DFT results

hydroxylated α-cristobalite SiO2(101) surface with a single-silanol density of 4.9 OH/nm², etch step (*CH2)(*O)2SiF + HF(g) → (*O)2SiF2 + *CH3 (HF breaking the Si-C back bond; CH2 in place of one of the site's O neighbours), A = 1.63 nm² per surface cell / r2SCAN+rVV10 / transition-state Bader charge of the reacting Si atom: 3.31 e / transition-state Bader charge of the reacting C atom: -1.42 e / transition-state Bader charge of the reacting F atom: -0.80 e / transition-state Bader charge of the reacting H atom: 0.47 e
otherwise hydrogen-terminated 4H-SiC(000-1) surface, reaction H(g) + SiH2Cl* → SiH2* + HCl(g) (abstraction by a radical) at a surface C atom, a neighbouring C is H-terminated, 0.98 nm² supercell / r2SCAN+rVV10 (remark: charges from the smooth valence density) / transition-state Bader charge of the reacting silicon atom: 2.36 e / transition-state Bader charge of the reacting chlorine atom: -0.53 e / transition-state Bader charge of the reacting hydrogen atom: 0.08 e
β-Si3N4(0001) slab capped with 6.0 OH/nm² and 6.0 NH/nm², etch step (*N)2(*NH)Si(OH) + H2O(g) → (*N)2Si(OH)2···*NH2 (H2O adding across the Si-N back bond (to *NH), with a neighbouring group of the surface as the proton's relay), 1.50 nm² slab model / r2SCAN+rVV10 (remark: the surface is metastable, as it has a lower form; charges from the smooth valence density) / transition-state Bader charge q of the reacting silicon atom: 3.14 e / transition-state Bader charge q of the reacting nitrogen atom: -1.86 e
amorphous Al2O3 surface bearing 7.2 OH groups per nm², reaction O-[C4H12NSi]* + MoO2Cl2 → O-MoOCl2(O[C4H12NSi])* at a full inhibitor layer of bis(dimethylamino)dimethylsilane (bound by SiMe2(NMe2)2 + H* → SiC4H12N* + C2H7N; 1.8 per nm²), slab cell with a surface area of 1.11 nm² / r2SCAN+rVV10 (remark: one patch of a glass that a learned potential made; the slab has a lower form) / transition-state Bader charge of the reacting Si atom: 3.04 e / transition-state Bader charge of the reacting Mo atom: 2.61 e